Computed values

[GGA-PBE] BaRh2Ge2 (space group I4/mmm): magnetic moment = 0.00 μB per atom
[r²SCAN] HfZr2O6 (space group C2/c): magnetic moment = 0.00 μB per atom
[r2SCAN+rVV10] Ba2H2O (space group Pnma): magnetic moment = 0.00 μB per atom
[r²SCAN] RbAgSe (space group P4/nmm): magnetic moment = 0.00 μB per atom
[r²SCAN] Rb2AgCuF6 (space group P4/mbm): magnetic moment = 0.00 μB per atom
[r2SCAN+rVV10] 1,3,5-triazine (C3H3N3) (space group R-3c): magnetic moment = 0.00 μB per atom
[r2SCAN+rVV10] BaMn2Bi2 (space group Pnma): magnetic moment = 0.00 μB per atom
[r2SCAN+U] chromous fluoride (space group Pbam): magnetic moment = 0.00 μB per atom
[GGA-PBE] Gd2MgCu (space group Fm-3m): magnetic moment = 0.00 μB per atom
[r²SCAN] MnPtO4 (space group I4_1md): magnetic moment = 0.00 μB per atom
[r²SCAN] KTcAgH9 (space group P-6m2): magnetic moment = 0.00 μB per atom
[HSE] Tl2CdSnTe4 (space group I-42m): magnetic moment = 0.00 μB per atom